DFT results

crystal  space group  system  functional  remark  result
monoclinic HfO2  P21/c  interstitial H next to interstitial H, net spin 1 μB at charge +1 and 0 μB at charge 0, in a metastable form at charge +1  r2SCAN + one-dimensional multiphonon theory with HSE06 coupling  one charge is never the lowest (negative U); one vibration describes it poorly; the host also self-traps holes; from an extrapolated curve; other routes probably dominate; such values missed their lab check badly, and real capture can be far faster  direct multiphonon capture cross-section at 300 K (hole capture at charge 0) 1.1e-23 cm²
4H-SiC  P63mc, hexagonal  complex formed by a substitutional chlorine impurity at the carbon site and the carbon vacancy, both defect sites at hexagonal (h) C positions, net magnetization 0 μB in charge state +1 and 1 μB in charge state 0  DD-r2SCAN + one-dimensional multiphonon theory with HSE06 coupling  the carrier changes its orbital on the way; from an extrapolated curve; near or past the s-wave limit, so it only shows fast capture; such values missed their lab check badly, and real capture can be far faster  direct multiphonon capture cross-section at 300 K (electron capture at charge +1) 9.3e-14 cm²
beta-Si3N4  P63/m, hexagonal  substitutional oxygen impurity at the nitrogen site, on N bonded to 3 Si at 1.73 Å on average, magnetization 1 μB per cell at charge 0 and 0 μB per cell at charge -1  DD-r2SCAN + one-dimensional multiphonon theory with HSE06 coupling  one charge is never the lowest (negative U); such values missed their lab check badly, and real capture can be far faster  direct multiphonon capture cross-section at 300 K (electron capture at charge 0) 1.9e-18 cm²
wurtzite GaN  P63mc  Sn on Ga's site next to a vacancy of Ga, net spin 1 μB at charge -1 and 0 μB at charge -2  HSE06 + one-dimensional multiphonon theory  the carrier changes its orbital on the way; such values missed their lab check badly, and real capture can be far faster  direct multiphonon capture cross-section at 300 K (electron capture at charge -1) 1.7e-20 cm²; direct multiphonon capture cross-section at 150 K (electron capture at charge -1) 2.5e-21 cm²; direct multiphonon capture cross-section at 450 K (electron capture at charge -1) 5.5e-20 cm²; direct multiphonon capture coefficient at 300 K (electron capture at charge -1) 4.4e-13 cm³/s; activation energy of the capture cross-section near 300 K (electron capture at charge -1) 0.08 eV
InGaZnO4  P2/m, monoclinic  substitutional selenium impurity at the oxygen site, with an ordered cation distribution, O site with local environment 1 Ga + 3 In, mean neighbour distance 2.15 Å, net spin moment 1 μB when the charge is +1 and 0 μB when it is 0, in a metastable geometry when it is +1  HISS + one-dimensional multiphonon theory with HSE06 coupling  one charge is never the lowest (negative U); other routes probably dominate; depends on where the coupling is taken; such values missed their lab check badly, and real capture can be far faster  direct multiphonon capture cross-section at 300 K (electron capture at charge +1) 1e-24 cm²
quartz (SiO2)  P3221, trigonal  substitutional copper impurity at the silicon site, spin-polarized, total moment 4 μB at charge state +1 and 3 μB at charge state 0  HISS + one-dimensional multiphonon theory with HSE06 coupling  the same atoms are lower as another defect; a lower electronic state was found; the carrier changes its orbital on the way; from an extrapolated curve; near or past the s-wave limit, so it only shows fast capture; depends on where the coupling is taken; such values missed their lab check badly, and real capture can be far faster  direct multiphonon capture cross-section at 300 K (hole capture at charge 0) 1.7e-14 cm²
monoclinic ZrO2  P21/c, monoclinic  substitutional rhenium impurity at the zirconium site, total spin moment of 2 μB in the -1 charge state and 1 μB in the -2 charge state, with a metastable structure in the -1 charge state  r2SCAN + one-dimensional multiphonon theory with HSE06 coupling  one charge is never the lowest (negative U); the spin is unsure; such values missed their lab check badly, and real capture can be far faster  direct multiphonon capture cross-section at 300 K (electron capture at charge -1) 6.1e-18 cm²
Si-I  -  nitrogen on a lattice site, spin-polarized, total moment 1 μB at charge state 0 and 0 μB at charge state -1  r2SCAN + one-dimensional multiphonon theory with HSE06 coupling  such values missed their lab check badly, and real capture can be far faster  direct multiphonon capture cross-section at 300 K (electron capture at charge 0) 2.2e-14 cm²